TiGeO4 (100) (space group I-4m2), slab thickness = 5.6 Å
functional: HSE06
electron affinity (EA): 4.00 eV

Cd3S2Te (space group P3m1), (11-20) surface, 10.7 Å film
functional: mTASK
electron affinity (EA): 2.98 eV

CsCrTe2 (space group R-3m), (11-20) surface, 8.3 Å film
functional: HSEsol
electron affinity (EA): 3.34 eV

WMoS2Se2 (space group Pmc2_1), 2D form, number of layers: 1
functional: rev-vdW-DF2
electron affinity (EA): 4.05 eV

FrOsF6 (space group R-3), (11-20) surface, 8.1 Å film
functional: r2SCAN+D3(BJ)-ATM
electron affinity (EA): 5.11 eV

AgBS2, film, in (100) orientation,, thickness ≈ 13 Å, indices referred to the ordered cell, O substituted for the outermost S
functional: HISS
electron affinity (EA): 3.93 eV

NaLiZnTe2 (11-20) (space group P3m1), slab thickness = 11.0 Å
functional: r²SCAN
electron affinity (EA): 2.96 eV

ZnP2 (space group Pna21), (100) surface, 9.2 Å film
functional: PBEsol+D3(BJ)
electron affinity (EA): 3.74 eV

SnPt2Se6 (space group P-31m), sheet, 1 layer
functional: rev-vdW-DF2
electron affinity (EA): 4.47 eV

NaH3ZnO3 (110) (space group P4_2bc), slab thickness = 7.6 Å
functional: HSE06
electron affinity (EA): 2.43 eV

perovskite InCrO3 (100), slab thickness = 10.7 Å
functional: r2SCAN+rVV10
remark: not the ground state
electron affinity (EA): 4.44 eV

Hf2SSe3, tellurium substitutional on selenium (site 1 of 3) in a sheet, sublattice concentration 1/18
functional: r²SCAN
electron affinity (EA): 4.97 eV

ZrSnO4 (space group C2/c), (001) surface, 7.6 Å film
functional: LDA
electron affinity (EA): 4.50 eV

Cs2HfCl4Br2 (110) (space group C2/m), slab thickness = 12.7 Å
functional: PBEsol
electron affinity (EA): 2.28 eV

SiSe (space group Cmc2_1), 2D form, 3-layer-thick film
functional: HISS
electron affinity (EA): 4.04 eV

Li4CuNBr2 (100) (space group Immm), slab thickness = 5.5 Å
functional: HISS+SOC
electron affinity (EA): 3.19 eV